Simulation summary

amorphous HfO2 with 6.7 OH per nm², (cyclopentadienyl)trimethoxohafnium adsorbed on a full inhibitor layer of butanethiol (bound by BuSH + OH* → C4H9S* + H2O; 3.3 per nm²), 1.19 nm² cell by rev-vdW-DF2//r²SCAN+rVV10 (remark: not checked against measurements; one patch of a glass that a learned potential made) => adsorption energy for molecular (undissociated) adsorption, negative if favourable -0.64 eV
wurtzite CoO(0001) with 5.7 bridging OH per nm² (a model of cobalt's native oxide), reaction Ru(tmm)(CO)3 → C7H5O3Ru* + H* (by C-H scission, and then H2O leaves to the gas; Ru(tmm)(CO)3 = tricarbonyl(trimethylenemethane)ruthenium) at a full inhibitor layer of butylphosphonic acid (bound by BuPO3H2 → PC4H10O3* + H*; 2.8 per nm²), less one molecule per cell,, 1.40 nm² cell by r²SCAN+rVV10 (remark: not checked against measurements; from a constrained structure, not a true saddle; the highest top is that of the by-product's leaving; the true top may be higher) => transition-state energy referenced to the reactants at infinite separation 0.83 eV, activation barrier from the adsorbed state 1.80 eV, energy of an earlier top, at which the bonds change (relative to the separated reactants) 0.09 eV
bare tungsten(110), reaction Si(OH)(OtBu)3 → Si(OH)(OtBu)2* + OtBu* (Si(OH)(OtBu)3 = tris(tert-butoxy)(hydroxy)silane) at a full inhibitor layer of butanethiol (bound by BuSH → C4H9S* + ½ H2; 6.1 per nm²), less one molecule per cell,, 1.48 nm² surface unit cell by r²SCAN+rVV10 (remark: not checked against measurements; a surface atom is drawn up, over an unknown barrier; from a constrained structure, not a true saddle; the reference layer relaxed to a lower form) => transition-state energy referenced to the reactants at infinite separation 6.57 eV, activation barrier from the adsorbed state 7.31 eV, shift of the transition-state energy by the inhibitor, inhibited less uninhibited surface, each at its best site 8.43 eV
clean TiN(100) surface, reaction RuO4 → RuO3* + O* at a full inhibitor layer of acetic acid (bound by AcOH → C2H3O2* + ½ H2; 5.6 per nm²), less one molecule per cell,, 1.78 nm² slab cell, gas phase at 10 Pa by transition-state theory on r²SCAN+rVV10 (remark: not checked against measurements; an unconfirmed saddle; its electronic state is in doubt; the product can fall back, so it assumes a further step that takes 1 s; with estimated vibrations) => log10 of the net rate per site in s⁻¹ at 150 °C, for this reaction in the absence of competing ones -8.8, log10 of the net rate per site in s⁻¹ at 250 °C, for this reaction in the absence of competing ones -6.9, log10 of the net rate per site in s⁻¹ at 350 °C, for this reaction in the absence of competing ones -5.6
amorphous SiO₂ with 4.1×10¹⁴ OH/cm², reaction O-[C3H9Si]* + Mo(MeCp)(CO)2(NO) → O-Mo(CO)2(NO)* + [C3H9Si]MeCp (Mo(MeCp)(CO)2(NO) = dicarbonyl(methylcyclopentadienyl)(nitrosyl)molybdenum) at a full inhibitor layer of (dimethylamino)trimethylsilane (bound by SiMe3(NMe2) + H* → SiC3H9* + C2H7N; 2.8 per nm²), less one molecule per cell,, 1.45 nm² surface unit cell by optB88-vdW//r²SCAN+rVV10 (remark: not checked against measurements; one patch of a glass that a learned potential made; the slab has a lower form) => ΔEr for forming the adsorbed products from the non-interacting reactants 2.18 eV, ΔE_rxn (separated reactants → separated products) 2.55 eV
bare copper(111), reaction Ir(MeCp)(chd) → C12H14Ir* + H* (by C-H scission; Ir(MeCp)(chd) = (1,3-cyclohexadiene)(methylcyclopentadienyl)iridium) at a full inhibitor layer of aniline (bound by aniline → C6H6N* + ½ H2; 5.4 per nm²), 1.48 nm² slab cell, gas phase at 10 Pa by transition-state theory on r²SCAN+rVV10 (remark: not checked against measurements; a surface atom is drawn up, over an unknown barrier; from a constrained structure, not a true saddle; with estimated vibrations) => Arrhenius activation energy referenced to the adsorbed state at 250 °C 2.85 eV, log10 of the forward prefactor in s⁻¹ at 250 °C, with the adsorbed state as the initial state 13.5, log10 of the rate constant from the adsorbed state in s⁻¹ at 250 °C -13.9, base-10 logarithm of the reactive sticking coefficient, 250 °C -28.4
amorphous Al₂O₃ (7.2 OH per nm²) after chemisorption of (ethylcyclopentadienyl)(dimethylpentadienyl)ruthenium as O-Ru(EtCp)* at O-H* sites with release of Hdmpd, reaction Ru(EtCp)* + H2 → RuH(EtCp)* + H* (with that H on an atom that held the fragment), 1.11 nm² slab cell, gas phase at 10 Pa by transition-state theory on r²SCAN+rVV10 (remark: not checked against measurements; a bond of the adsorbed molecule is much longer than in the gas; one patch of a glass that a learned potential made; the slab has a lower form) => Arrhenius activation energy referenced to the adsorbed state at 250 °C 0.79 eV, log10 of the forward prefactor in s⁻¹ at 250 °C, with the adsorbed state as the initial state 13.1, log10 of the rate constant from the adsorbed state in s⁻¹ at 250 °C 5.5, log10 of forward reaction events per site per second at 250 °C, disregarding the reverse reaction -3.9
bare Mo(110), H2 adsorbed on a full inhibitor layer of C6H6 (bound by C6H6 → C6H5* + ½ H2; 2.6 per nm²), 1.54 nm² cell by r²SCAN+rVV10 => shortest H–H distance between the molecule and the surface 2.37 Å, net QTAIM (Bader) charge of the adsorbed species -0.01 e
2×1 reconstruction of the Si₀.₅Ge₀.₅ (100) surface terminated with one hydrogen per dimerized atom, reaction RuCp2 → Ru(C5H5)* + C5H5* (RuCp2 = bis(cyclopentadienyl)ruthenium), 1.22 nm² surface unit cell by optB88-vdW//r²SCAN+rVV10 (remark: not checked against measurements; one random arrangement of the alloy; other bonds change too) => ΔE_rxn (separated reactants → adsorbed products, surface annealed) 1.14 eV
hydroxylated (0001) surface of wurtzite ZnO with 5.6 bridging OH groups per nm², reaction Ru(tmm)(CO)3 → RuC7H6O3* (in which the surface's O-H bond parts; Ru(tmm)(CO)3 = tricarbonyl(trimethylenemethane)ruthenium) at a full inhibitor layer of (dimethylamino)trimethylsilane (bound by SiMe3(NMe2) + H* → SiC3H9* + C2H7N; 2.8 per nm²), 1.44 nm² slab cell, gas phase at 10 Pa by transition-state theory on r²SCAN+rVV10 (remark: not checked against measurements; the polar slab has an unscreened field; with estimated vibrations) => Arrhenius activation energy referenced to the adsorbed state at 250 °C 1.70 eV, log10 of the forward prefactor in s⁻¹ at 250 °C, with the adsorbed state as the initial state 13.0, log10 of the rate constant from the adsorbed state in s⁻¹ at 250 °C -3.3, log10 kr (reverse reaction, kr in s⁻¹) at 250 °C 11.3, log10 of forward reaction events per site per second at 250 °C, disregarding the reverse reaction -14.2
rutile SnO₂(110) bearing 4.7 on-top (terminal) OH and 4.7 bridging OH per square nanometre, reaction O-H* + HfCp(NMe2)3 → O-Hf(NMe2)3* + CpH (with further changes of bonds; HfCp(NMe2)3 = (cyclopentadienyl)tris(dimethylamido)hafnium), 1.29 nm² slab cell, gas phase at 10 Pa by transition-state theory on optB88-vdW//r²SCAN+rVV10 (remark: r2SCAN+rVV10 missed its lab check on sticking probabilities; a higher saddle may lie on the way; a lower path may exist; an electron probably moves on adsorption; sensitive to the slab's thickness; with estimated vibrations) => log10 of the rate constant from the adsorbed state in s⁻¹ at 250 °C 1.1
a-Ta₂O₅ (4.7 OH/nm²) bearing O-Mo(PhEt)(PhEt·H)* formed by O-H* + Mo(PhEt)2 → O-Mo(PhEt)(PhEt·H)*, H2 adsorbed, 1.27 nm² surface unit cell by r²SCAN+rVV10 (remark: not checked against measurements; includes a rearrangement of the surface; one patch of a glass that a learned potential made; the precursor's own reaction is doubtful; the slab has a lower form) => adsorption energy for molecular (undissociated) adsorption, negative if favourable -0.20 eV
bare ruthenium(0001), reaction [C12H28NSi]* + HfCl4 → Cl* + [C12H28NSi]HfCl3* at a full inhibitor layer of (dimethylamino)dimethyl(octyl)silane (bound by SiMe2(nOct)(NMe2) → SiC12H28N* + ½ H2; 1.9 per nm²), less one molecule per cell,, 1.57 nm² surface unit cell by r²SCAN+rVV10 (remark: not checked against measurements; from a constrained structure, not a true saddle; the reference layer relaxed to a lower form) => transition-state energy referenced to the reactants at infinite separation 0.15 eV, activation barrier from the adsorbed state 0.65 eV
Si(100)-(2×1), with one H on each dimer atom, carrying the product of Si-H* + Ru(EtCp)(dmpd) → Si-Ru(EtCp)* + Hdmpd, H2 adsorbed, 1.18 nm² cell, gas at 10 Pa by transition-state theory on r²SCAN+rVV10 (remark: not checked against measurements; the reference surface relaxed to a lower form) => log10 of the equilibrium fractional coverage by the intact molecule at 250 °C, ignoring reactions -5.0
native oxide of tungsten, modeled as amorphous WO₃ with 4.1 OH per nm², reaction C5H13O2Si* + H* → C3H8 + C2H6O2Si* at a full inhibitor layer of trimethoxy(propyl)silane (bound by Si(nPr)(OMe)3 + H* → SiC5H13O2* + CH4O; 2.0 per nm²), 1.46 nm² surface unit cell by transition-state theory on r²SCAN+rVV10 (remark: this method missed its lab check on layers' densities and losses; a higher saddle may lie on the way; a lower path may exist; one patch of a glass that a learned potential made; with estimated vibrations) => log10 A_fwd (pre-exponential in s⁻¹, T = 250 °C) 12.2, decadic logarithm of the rate constant for the forward step in s⁻¹ at 250 °C -7.0
bare cubic TaN(100), distorted, reaction Ru(EtCp)(NC4H4) → Ru(EtCp)* + NC4H4* (Ru(EtCp)(NC4H4) = (ethylcyclopentadienyl)(pyrrolyl)ruthenium), 1.54 nm² cell, gas at 10 Pa by transition-state theory on rev-vdW-DF2//r²SCAN+rVV10 (remark: this method missed its lab check on sticking probabilities; a higher saddle may lie on the way; a structure isn't fully relaxed; its electronic state is in doubt; the adsorbed molecule has a nearly broken bond; the ideal slab's distortion is peculiar to this cell) => Arrhenius activation energy referenced to the adsorbed state at 250 °C 0.38 eV, log10 of the rate constant from the adsorbed state in s⁻¹ at 250 °C 9.2, log10 of forward reaction events per site per second at 250 °C, disregarding the reverse reaction 4.2
Ru(0001) surface covered by disordered RuO₂ with 3.8 OH/nm² (Ru native-oxide model), reaction Ru(chd)(CO)3 → Ru(chd)(CO)2* + CO (Ru(chd)(CO)3 = tricarbonyl(1,3-cyclohexadiene)ruthenium), 1.57 nm² surface unit cell by r²SCAN+rVV10 (remark: one patch of a glass that a learned potential made; other bonds change too) => Ru–O bond length of the newly formed bond in the product 1.91 Å
bare C54-TiSi2(001), reaction Hf(MeCp)2Me(OMe) → C14H19HfO* + H* (by C-H scission; Hf(MeCp)2Me(OMe) = methoxo(methyl)bis(methylcyclopentadienyl)hafnium), 1.57 nm² cell, gas at 10 Pa by transition-state theory on r²SCAN+rVV10 (remark: this method missed its lab check on sticking probabilities; a lower, reacted state exists; the saddle may be that of another motion; the slab has a lower form; with estimated vibrations) => Arrhenius activation energy referenced to the adsorbed state at 250 °C 0.20 eV, log10 of the forward prefactor in s⁻¹ at 250 °C, with the adsorbed state as the initial state 12.6, log10 of the rate constant from the adsorbed state in s⁻¹ at 250 °C 10.6, log10 kr (reverse reaction, kr in s⁻¹) at 250 °C 6.5, base-10 logarithm of the reactive sticking coefficient, 250 °C 0.0
NH₂/NH-terminated amorphous Si₃N₄ (4.3 NH₂/nm², 4.3 NH/nm²), reaction Ir(MeCp)(chd) → Ir(MeCp)* + chd (Ir(MeCp)(chd) = (1,3-cyclohexadiene)(methylcyclopentadienyl)iridium), 1.16 nm² surface unit cell by HSE06-D3(BJ)//r²SCAN+rVV10 (remark: not checked against measurements; its edge-sharing tetrahedra may be unusually reactive; one patch of a glass that a learned potential made; the slab has a lower form) => ΔEr for forming the adsorbed products from the non-interacting reactants 1.56 eV, ΔE_rxn (separated reactants → separated products) 2.05 eV, E_des of the gaseous product 0.49 eV
bare platinum(111), reaction MoO2Cl2 → MoO2Cl* + Cl* at a full inhibitor layer of pyridine (bound by pyridine → C5H4N* + ½ H2; 4.2 per nm²), less one molecule per cell,, 1.67 nm² surface unit cell by r²SCAN+rVV10 (remark: not checked against measurements) => transition-state energy referenced to the reactants at infinite separation -1.64 eV, activation barrier from the adsorbed state 0.04 eV, shift of the transition-state energy by the inhibitor, inhibited less uninhibited surface, each at its best site -0.05 eV, ΔEr for forming the adsorbed products from the non-interacting reactants -1.85 eV
bare cobalt(0001), MoCl5 adsorbed on a full inhibitor layer of ethanol (bound by EtOH → C2H5O* + ½ H2; 5.4 per nm²), 1.47 nm² slab cell, gas phase at 10 Pa by transition-state theory on r²SCAN+rVV10 (remark: not checked against measurements; it binds more strongly between the inhibitors; the adsorbed precursor is ionized, so this holds only at about one per cell; with estimated vibrations) => log10 of the equilibrium fractional coverage by the intact molecule at 400 °C, ignoring reactions -0.1
bare rhodium(111), reaction [C6H6N]* + MoO2Cl2 → Cl* + [C6H6N]MoO2Cl at a full inhibitor layer of aniline (bound by aniline → C6H6N* + ½ H2; 3.0 per nm²), 0.99 nm² surface unit cell by r²SCAN+rVV10 (remark: an unconfirmed saddle; r2SCAN+rVV10's magnetism here may be an artefact) => QTAIM charge of the reacting Rh atom at the transition state 0.29 e, QTAIM charge of the reacting N atom at the transition state -1.09 e, QTAIM charge of the reacting Mo atom at the transition state 2.46 e, QTAIM charge of the reacting Cl atom at the transition state -0.50 e